YNi5Si2 (Immm) / r2SCAN meta-GGA / elastic tensor component C<sub>44</sub> 53.2 GPa / elastic tensor component C<sub>55</sub> 113 GPa / elastic tensor component C<sub>66</sub> 85.4 GPa
CrV<sub>2</sub>W<sub>2</sub> (C2/m) / r2SCAN meta-GGA / elastic tensor component C<sub>11</sub> 354 GPa / elastic tensor component C<sub>12</sub> 223 GPa / elastic tensor component C<sub>13</sub> 196 GPa / elastic tensor component C<sub>22</sub> 376 GPa / elastic tensor component C<sub>23</sub> 177 GPa / elastic tensor component C<sub>33</sub> 407 GPa
orthorhombic silver sulphate / r2SCAN meta-GGA / elastic tensor component C<sub>11</sub> 79.2 GPa / elastic tensor component C<sub>12</sub> 55.4 GPa / elastic tensor component C<sub>13</sub> 64.7 GPa / elastic tensor component C<sub>22</sub> 70.5 GPa / elastic tensor component C<sub>23</sub> 69.3 GPa / elastic tensor component C<sub>33</sub> 128 GPa
Mn<sub>3</sub>O<sub>16</sub>P<sub>4</sub>Ti (Pm) / r²SCAN+U / elastic tensor component C<sub>11</sub> 101 GPa / elastic tensor component C<sub>12</sub> -5.2 GPa / elastic tensor component C<sub>13</sub> 32.9 GPa / elastic tensor component C<sub>22</sub> 163 GPa / elastic tensor component C<sub>23</sub> -10.9 GPa / elastic tensor component C<sub>33</sub> 130 GPa
Ba2GeO4 (P21/m) / r2SCAN meta-GGA / elastic tensor component C<sub>46</sub> -5.9 GPa
Ni<sub>5</sub>RhZn<sub>6</sub> (Cmmm) / r2SCAN meta-GGA / elastic tensor component C<sub>44</sub> 120 GPa / elastic tensor component C<sub>55</sub> 122 GPa / elastic tensor component C<sub>66</sub> 28.8 GPa
Co<sub>4</sub>GaSi<sub>3</sub>Sr<sub>2</sub> (P4mm) / r2SCAN meta-GGA / elastic tensor component C<sub>11</sub> 192 GPa / elastic tensor component C<sub>12</sub> 59.4 GPa / elastic tensor component C<sub>13</sub> 49.0 GPa / elastic tensor component C<sub>33</sub> 79.2 GPa / elastic tensor component C<sub>44</sub> 72.5 GPa / elastic tensor component C<sub>66</sub> 79.9 GPa
C12H18N4O6U (P-1) / r²SCAN+rVV10 / elastic tensor component C<sub>11</sub> 28.4 GPa / elastic tensor component C<sub>12</sub> 7.4 GPa / elastic tensor component C<sub>13</sub> 15.1 GPa / elastic tensor component C<sub>22</sub> 23.5 GPa / elastic tensor component C<sub>23</sub> 7.8 GPa / elastic tensor component C<sub>33</sub> 31.8 GPa
Cu<sub>4</sub>NiS<sub>4</sub> (I-42m) / r2SCAN meta-GGA / elastic tensor component C<sub>11</sub> 116 GPa / elastic tensor component C<sub>12</sub> 68.6 GPa / elastic tensor component C<sub>13</sub> 72.3 GPa / elastic tensor component C<sub>33</sub> 117 GPa / elastic tensor component C<sub>44</sub> 37.1 GPa / elastic tensor component C<sub>66</sub> 38.9 GPa
Ir<sub>3</sub>Nb<sub>4</sub>Rh (Pmmm) / r2SCAN meta-GGA / elastic tensor component C<sub>44</sub> 142 GPa / elastic tensor component C<sub>55</sub> 129 GPa / elastic tensor component C<sub>66</sub> 128 GPa
C<sub>2</sub>DyMo (Pnma) / r2SCAN meta-GGA / elastic tensor component C<sub>44</sub> 121 GPa / elastic tensor component C<sub>55</sub> 135 GPa / elastic tensor component C<sub>66</sub> 123 GPa
LaMo6S8 (R-3) / r2SCAN meta-GGA / elastic tensor component C<sub>11</sub> 126 GPa / elastic tensor component C<sub>12</sub> 50.6 GPa / elastic tensor component C<sub>13</sub> 61.0 GPa / elastic tensor component C<sub>33</sub> 235 GPa / elastic tensor component C<sub>44</sub> 48.7 GPa / elastic tensor component C<sub>14</sub> 9.2 GPa